Relaxed structures from a DFT study of Al(CH3)2 adsorbed on Al-terminated γ-TiAl(110) precovered with 7.3 Br per nm²

They can include metastable forms and reference structures, such as a clean host or a free molecule. Learned potentials proposed many of the starting structures, and made any amorphous part.

A slab (Al49Br10C2H6Ti36), relaxed in rev-vdW-DF2 with the first 48 atoms held:
103
Lattice="12.1905 0 0 -4.0635 11.2331 0 0 0 27.5" pbc="T T F"
Al 0 1.404 6
Al 4.064 1.404 6
Al 8.127 1.404 6
Al 0 4.212 6
Al 4.064 4.212 6
Al 8.127 4.212 6
Al 0 7.021 6
Al 4.064 7.021 6
Al 8.127 7.021 6
Al 0 9.829 6
Al 4.064 9.829 6
Al 8.127 9.829 6
Ti 2.032 0 7.404
Ti 6.095 0 7.404
Ti 10.159 0 7.404
Ti 2.032 2.808 7.404
Ti 6.095 2.808 7.404
Ti 10.159 2.808 7.404
Ti -2.032 5.617 7.404
Ti 2.032 5.617 7.404
Ti 6.095 5.617 7.404
Ti -2.032 8.425 7.404
Ti 2.032 8.425 7.404
Ti 6.095 8.425 7.404
Al 0 1.404 8.808
Al 4.064 1.404 8.808
Al 8.127 1.404 8.808
Al 0 4.212 8.808
Al 4.064 4.212 8.808
Al 8.127 4.212 8.808
Al 0 7.021 8.808
Al 4.064 7.021 8.808
Al 8.127 7.021 8.808
Al 0 9.829 8.808
Al 4.064 9.829 8.808
Al 8.127 9.829 8.808
Ti 2.032 0 10.212
Ti 6.095 0 10.212
Ti 10.159 0 10.212
Ti 2.032 2.808 10.212
Ti 6.095 2.808 10.212
Ti 10.159 2.808 10.212
Ti -2.032 5.617 10.212
Ti 2.032 5.617 10.212
Ti 6.095 5.617 10.212
Ti -2.032 8.425 10.212
Ti 2.032 8.425 10.212
Ti 6.095 8.425 10.212
Al -0.002 1.406 11.6
Al 0.005 4.228 11.585
Al 4.053 4.199 11.618
Al 8.131 4.168 11.596
Al 4.07 7.027 11.614
Al 8.118 7.008 11.584
Al -0.004 7.067 11.602
Al 8.121 9.828 11.599
Al 4.067 1.391 11.69
Al 8.127 1.386 11.685
Al 4.067 9.833 11.684
Al 0.007 9.854 11.692
Ti 6.132 5.524 12.947
Ti -2.037 5.629 12.893
Ti 1.99 5.694 12.95
Ti 2.003 0.009 13.042
Ti 1.964 2.819 12.998
Ti 10.207 2.803 13.012
Ti -2.097 8.447 13.002
Ti 6.152 8.397 13.011
Ti 6.112 11.226 13.021
Ti 6.094 2.76 13.07
Ti 2.039 8.468 13.063
Ti 2.071 11.23 13.148
Al -0.027 1.43 14.443
Al -0.025 4.205 14.384
Al 3.912 4.157 14.372
Al 8.3 4.175 14.367
Al 4.225 7.031 14.35
Al 8.145 7.024 14.39
Al -0.172 7.104 14.383
Al 8.093 9.802 14.446
Al 8.901 1.432 14.895
Al 4.845 9.773 14.892
Al 2.962 1.481 15.078
Al -1.101 9.788 15.084
Br 6.208 1.615 15.34
Br 2.149 9.6 15.338
Br 0.019 5.611 16.446
Br 4.019 5.648 16.429
Br 8.075 5.597 16.474
Br 0.021 0.001 16.582
Br 3.216 1.99 17.325
Br -0.841 9.261 17.326
Br 5.105 9.268 17.35
Br 9.159 1.94 17.353
H 1.988 11.22 17.985
Al 4.46 11.218 18.794
C 2.517 11.215 18.948
H 6.237 0.867 19.509
H 2.175 10.323 19.499
H 6.824 11.219 19.807
C 5.801 11.219 20.21
H 9.757 0.874 20.854
H 5.694 10.331 20.854

A slab (Al49Br10C2H6Ti36), relaxed in rev-vdW-DF2 with the first 48 atoms held:
103
Lattice="12.1905 0 0 -4.0635 11.2331 0 0 0 27.5" pbc="T T F"
Al 0 1.404 6
Al 4.064 1.404 6
Al 8.127 1.404 6
Al 0 4.212 6
Al 4.064 4.212 6
Al 8.127 4.212 6
Al 0 7.021 6
Al 4.064 7.021 6
Al 8.127 7.021 6
Al 0 9.829 6
Al 4.064 9.829 6
Al 8.127 9.829 6
Ti 2.032 0 7.404
Ti 6.095 0 7.404
Ti 10.159 0 7.404
Ti 2.032 2.808 7.404
Ti 6.095 2.808 7.404
Ti 10.159 2.808 7.404
Ti -2.032 5.617 7.404
Ti 2.032 5.617 7.404
Ti 6.095 5.617 7.404
Ti -2.032 8.425 7.404
Ti 2.032 8.425 7.404
Ti 6.095 8.425 7.404
Al 0 1.404 8.808
Al 4.064 1.404 8.808
Al 8.127 1.404 8.808
Al 0 4.212 8.808
Al 4.064 4.212 8.808
Al 8.127 4.212 8.808
Al 0 7.021 8.808
Al 4.064 7.021 8.808
Al 8.127 7.021 8.808
Al 0 9.829 8.808
Al 4.064 9.829 8.808
Al 8.127 9.829 8.808
Ti 2.032 0 10.212
Ti 6.095 0 10.212
Ti 10.159 0 10.212
Ti 2.032 2.808 10.212
Ti 6.095 2.808 10.212
Ti 10.159 2.808 10.212
Ti -2.032 5.617 10.212
Ti 2.032 5.617 10.212
Ti 6.095 5.617 10.212
Ti -2.032 8.425 10.212
Ti 2.032 8.425 10.212
Ti 6.095 8.425 10.212
Al 4.046 9.839 11.548
Al 0.028 1.394 11.615
Al 4.062 1.369 11.616
Al 8.102 1.459 11.567
Al 4.069 4.198 11.597
Al 8.12 4.264 11.644
Al 4.05 6.992 11.577
Al 0.016 4.159 11.74
Al 0.013 6.961 11.672
Al 8.144 7.082 11.681
Al -0.016 9.791 11.651
Al 8.138 9.865 11.733
Ti 6.071 2.814 12.902
Ti 2.076 8.381 12.914
Ti 2.033 11.194 12.913
Ti 9.932 0.105 12.962
Ti 10.141 5.594 13.049
Ti 6.072 5.723 12.962
Ti 6.008 8.501 12.983
Ti -1.979 8.38 13.103
Ti 2.248 2.696 13.165
Ti 2.192 5.452 13.171
Ti -1.904 11.217 13.154
Ti 9.9 2.877 13.288
Al -0.221 1.353 14.182
Al 7.883 1.354 14.443
Al 0.496 7.007 14.426
Al 4.069 7.041 14.39
Al 3.968 9.849 14.369
Al 0.14 4.023 14.498
Al 4.364 4.221 14.512
Al 7.584 4.309 14.488
Al 0.896 9.774 14.842
Al 5.09 1.386 14.889
Al 6.978 7.081 15.028
Al 6.973 9.961 15.014
Br -2.58 9.755 15.212
Br -1.738 6.701 15.387
Br 2.681 1.485 15.514
Br 9.332 3.565 15.983
Al 2.041 5.218 15.957
Br 4.109 8.583 16.542
H -0.127 2.758 16.601
C 0.33 3.763 16.596
Br 6.668 1.424 16.818
Br 4.193 4.308 17.033
Br 0.361 9.699 17.111
Br 6.973 11.101 17.086
H 1.258 3.572 17.176
H -0.301 4.418 17.21
Br 7.484 6.881 17.285
C 1.523 6.311 17.532
H 0.493 6.7 17.501
H 2.187 7.162 17.718
H 1.591 5.63 18.397

A slab (Al49Br10C2H6Ti36), relaxed in rev-vdW-DF2 with the first 48 atoms held:
103
Lattice="12.1905 0 0 -4.0635 11.2331 0 0 0 27.5" pbc="T T F"
Al 0 1.404 6
Al 4.064 1.404 6
Al 8.127 1.404 6
Al 0 4.212 6
Al 4.064 4.212 6
Al 8.127 4.212 6
Al 0 7.021 6
Al 4.064 7.021 6
Al 8.127 7.021 6
Al 0 9.829 6
Al 4.064 9.829 6
Al 8.127 9.829 6
Ti 2.032 0 7.404
Ti 6.095 0 7.404
Ti 10.159 0 7.404
Ti 2.032 2.808 7.404
Ti 6.095 2.808 7.404
Ti 10.159 2.808 7.404
Ti -2.032 5.617 7.404
Ti 2.032 5.617 7.404
Ti 6.095 5.617 7.404
Ti -2.032 8.425 7.404
Ti 2.032 8.425 7.404
Ti 6.095 8.425 7.404
Al 0 1.404 8.808
Al 4.064 1.404 8.808
Al 8.127 1.404 8.808
Al 0 4.212 8.808
Al 4.064 4.212 8.808
Al 8.127 4.212 8.808
Al 0 7.021 8.808
Al 4.064 7.021 8.808
Al 8.127 7.021 8.808
Al 0 9.829 8.808
Al 4.064 9.829 8.808
Al 8.127 9.829 8.808
Ti 2.032 0 10.212
Ti 6.095 0 10.212
Ti 10.159 0 10.212
Ti 2.032 2.808 10.212
Ti 6.095 2.808 10.212
Ti 10.159 2.808 10.212
Ti -2.032 5.617 10.212
Ti 2.032 5.617 10.212
Ti 6.095 5.617 10.212
Ti -2.032 8.425 10.212
Ti 2.032 8.425 10.212
Ti 6.095 8.425 10.212
Al 8.137 1.405 11.567
Al 8.125 4.227 11.565
Al 0.008 7.029 11.636
Al 4.074 6.993 11.598
Al 8.099 7.074 11.586
Al 4.069 9.813 11.584
Al 0.018 1.44 11.713
Al 4.059 1.359 11.694
Al 0.011 4.218 11.721
Al 4.057 4.177 11.652
Al -0.002 9.811 11.71
Al 8.116 9.868 11.671
Ti 6.168 2.775 12.921
Ti 10.044 5.747 12.931
Ti 10.114 0.06 12.985
Ti 2.106 5.621 13.031
Ti 6.092 5.616 12.955
Ti 2.134 8.347 13.035
Ti 6.05 8.419 12.981
Ti 2.107 11.186 13.003
Ti 2.11 2.772 13.132
Ti 10.07 2.855 13.051
Ti -2.117 8.45 13.105
Ti -2.053 11.215 13.084
Al 8.08 4.248 14.289
Al 8.11 1.429 14.429
Al 7.874 7.008 14.438
Al 0.024 7.066 14.356
Al 4.107 9.813 14.415
Al 4.271 7.015 14.494
Al 7.593 9.861 14.525
Al 4.808 4.2 14.744
Al 4.913 1.371 14.825
Al -0.98 4.299 14.886
Al 11.152 1.444 15.024
Al 1.11 9.758 15.051
Br 2.398 1.25 15.313
Br 2.193 4.412 15.275
Br -2.379 9.361 15.546
Br 8.132 0.077 16.582
Br -0.524 5.809 16.735
Br 5.119 2.914 16.914
Br 7.935 6.34 16.946
Br 4.043 7.04 17.068
Br -0.572 1.704 17.294
Br 0.671 9.65 17.329
H 6.641 9.687 17.308
C 6.617 9.274 18.331
Al 6.157 7.377 18.352
H 7.616 9.43 18.769
H 5.903 9.89 18.899
H 5.778 5.135 19.551
C 5.967 6.17 19.873
H 6.878 6.167 20.493
H 5.128 6.475 20.518

A slab (Al49Br10C2H6Ti36), relaxed in rev-vdW-DF2 with the first 48 atoms held:
103
Lattice="12.1905 0 0 -4.0635 11.2331 0 0 0 27.5" pbc="T T F"
Al 0 1.404 6
Al 4.064 1.404 6
Al 8.127 1.404 6
Al 0 4.212 6
Al 4.064 4.212 6
Al 8.127 4.212 6
Al 0 7.021 6
Al 4.064 7.021 6
Al 8.127 7.021 6
Al 0 9.829 6
Al 4.064 9.829 6
Al 8.127 9.829 6
Ti 2.032 0 7.404
Ti 6.095 0 7.404
Ti 10.159 0 7.404
Ti 2.032 2.808 7.404
Ti 6.095 2.808 7.404
Ti 10.159 2.808 7.404
Ti -2.032 5.617 7.404
Ti 2.032 5.617 7.404
Ti 6.095 5.617 7.404
Ti -2.032 8.425 7.404
Ti 2.032 8.425 7.404
Ti 6.095 8.425 7.404
Al 0 1.404 8.808
Al 4.064 1.404 8.808
Al 8.127 1.404 8.808
Al 0 4.212 8.808
Al 4.064 4.212 8.808
Al 8.127 4.212 8.808
Al 0 7.021 8.808
Al 4.064 7.021 8.808
Al 8.127 7.021 8.808
Al 0 9.829 8.808
Al 4.064 9.829 8.808
Al 8.127 9.829 8.808
Ti 2.032 0 10.212
Ti 6.095 0 10.212
Ti 10.159 0 10.212
Ti 2.032 2.808 10.212
Ti 6.095 2.808 10.212
Ti 10.159 2.808 10.212
Ti -2.032 5.617 10.212
Ti 2.032 5.617 10.212
Ti 6.095 5.617 10.212
Ti -2.032 8.425 10.212
Ti 2.032 8.425 10.212
Ti 6.095 8.425 10.212
Al 8.135 1.403 11.58
Al 4.049 4.177 11.631
Al 8.127 4.245 11.559
Al 0.016 7.024 11.611
Al 4.063 7.012 11.589
Al 8.098 7.098 11.602
Al 4.069 9.811 11.617
Al -0.006 1.414 11.71
Al 4.086 1.368 11.66
Al 0.006 4.186 11.693
Al 0.024 9.82 11.674
Al 8.099 9.851 11.702
Ti 6.161 2.799 12.919
Ti 6.047 5.636 12.909
Ti 10.111 5.742 12.875
Ti 2.066 5.574 12.993
Ti 2.06 8.345 13.003
Ti -2.022 11.217 12.985
Ti 10.048 0.072 13.085
Ti 2.118 2.72 13.079
Ti 10.069 2.849 13.053
Ti 5.979 8.44 13.141
Ti -2.007 8.472 13.144
Ti 2.14 11.198 13.056
Al 8.082 4.258 14.327
Al 7.967 7.064 14.325
Al 0.047 7.015 14.372
Al 4.074 6.951 14.392
Al 8.032 1.47 14.483
Al 7.748 9.942 14.467
Al 3.965 9.829 14.593
Al 4.712 4.164 14.697
Al 4.875 1.37 14.809
Al -1.021 4.325 14.899
Al 0.931 9.755 14.952
Br 2.343 1.102 15.226
Br 2.113 4.291 15.21
Al 10.811 1.521 15.315
Br -2.463 9.113 15.703
Al 5.721 8.53 16.047
Br 7.991 5.63 16.441
H 3.278 10.515 16.639
C 4.188 9.898 16.742
Br 8.489 2.012 16.841
Br -0.465 5.828 16.751
Br 4.924 2.816 16.884
Br 4.257 6.528 16.894
H 4.915 10.577 17.208
Br 0.594 9.79 17.263
Br -0.247 1.399 17.367
H 3.875 9.138 17.474
C 6.872 8.78 17.64
H 7.727 8.099 17.717
H 7.244 9.814 17.708
H 6.215 8.605 18.509

A slab (Al48Br10Ti36), relaxed in rev-vdW-DF2 with the first 48 atoms held:
94
Lattice="12.1905 0 0 -4.0635 11.2331 0 0 0 27.5" pbc="T T F"
Al 0 1.404 6
Al 4.064 1.404 6
Al 8.127 1.404 6
Al 0 4.212 6
Al 4.064 4.212 6
Al 8.127 4.212 6
Al 0 7.021 6
Al 4.064 7.021 6
Al 8.127 7.021 6
Al 0 9.829 6
Al 4.064 9.829 6
Al 8.127 9.829 6
Ti 2.032 0 7.404
Ti 6.095 0 7.404
Ti 10.159 0 7.404
Ti 2.032 2.808 7.404
Ti 6.095 2.808 7.404
Ti 10.159 2.808 7.404
Ti -2.032 5.617 7.404
Ti 2.032 5.617 7.404
Ti 6.095 5.617 7.404
Ti -2.032 8.425 7.404
Ti 2.032 8.425 7.404
Ti 6.095 8.425 7.404
Al 0 1.404 8.808
Al 4.064 1.404 8.808
Al 8.127 1.404 8.808
Al 0 4.212 8.808
Al 4.064 4.212 8.808
Al 8.127 4.212 8.808
Al 0 7.021 8.808
Al 4.064 7.021 8.808
Al 8.127 7.021 8.808
Al 0 9.829 8.808
Al 4.064 9.829 8.808
Al 8.127 9.829 8.808
Ti 2.032 0 10.212
Ti 6.095 0 10.212
Ti 10.159 0 10.212
Ti 2.032 2.808 10.212
Ti 6.095 2.808 10.212
Ti 10.159 2.808 10.212
Ti -2.032 5.617 10.212
Ti 2.032 5.617 10.212
Ti 6.095 5.617 10.212
Ti -2.032 8.425 10.212
Ti 2.032 8.425 10.212
Ti 6.095 8.425 10.212
Al -0.001 1.402 11.597
Al 0.006 4.231 11.583
Al 4.056 4.201 11.619
Al 8.13 4.169 11.599
Al 4.071 7.026 11.618
Al 8.119 7.005 11.582
Al -0.002 7.066 11.603
Al 8.124 9.832 11.597
Al 4.066 1.394 11.688
Al 8.123 1.382 11.679
Al 4.063 9.836 11.679
Al 0.006 9.851 11.688
Ti 6.136 5.528 12.942
Ti 10.155 5.618 12.89
Ti 1.991 5.699 12.947
Ti 2.013 0.007 13.034
Ti 1.954 2.818 12.991
Ti 10.218 2.792 12.993
Ti -2.101 8.444 12.994
Ti 6.163 8.415 12.99
Ti 6.105 11.226 13.033
Ti 6.105 2.748 13.077
Ti 2.042 8.481 13.073
Ti 2.041 11.231 13.151
Al -0.004 1.432 14.444
Al 3.899 4.149 14.36
Al 8.315 4.147 14.388
Al -0.026 4.2 14.384
Al 8.143 7.033 14.384
Al -0.187 7.097 14.383
Al 4.241 7.071 14.363
Al 8.119 9.802 14.444
Al 9.131 1.447 15.055
Al 3.012 1.475 15.062
Al -1.036 9.787 15.064
Al 5.078 9.758 15.053
Br 6.106 1.612 15.309
Br 2.031 9.613 15.307
Br 0.042 5.619 16.433
Br 4.054 5.614 16.382
Br 8.068 5.62 16.438
Br 0.009 0 16.557
Br 3.138 2.016 17.309
Br 9.071 2.002 17.303
Br -0.928 9.233 17.309
Br 4.999 9.224 17.303
